Calculated properties

Calculations on the neutral Ta vacancy (V_Ta) in Ta-Nb-W-Mo compound TaNbW4Mo2 [P-4m2, tetragonal] (32-atom supercell) with r2SCAN yield a mean outward shift of the defect site's first shell of neighbours of -0.053 Å and a largest shift of a host atom of 0.055 Å.